{"compound": "Fe4PtW(111) surface", "space_group": "F-43m", "system": "Pt termination above Fe and, on the other side, 3 Fe termination above W", "method": "DFT (r2SCAN)", "averaged surface energy E_surf [J/m²]": 2.51, "directionally averaged mean tensile surface stress f [N/m]": 2.0}
{"compound": "In2O7Ti2", "space_group": "C2/m", "system": "F incorporated on the O sublattice (F_O), 2c site (0, 0, 0.5)", "method": "r2SCAN with HSE06 band edges", "remark": "further charges may be stable", "emission FWHM at 300 K for hole capture in charge state 0 [eV]": 0.65}